Simulation summary

r²SCAN predicts that O-deficient site (V_O) with 2 H added, close to the a-Al₂O₃/a-In₃GaZn₂O₈ interface (within non-crystalline In₃GaZn₂O₈, 6.7 Å from interface no. 2) (remark: one site in one model; shallow levels aren't counted; the passivant doesn't stay bonded at the defect; the defect moves or rebonds away from this site) has a stable charge across the gap of amorphous In3GaZn2O8 of 4 e.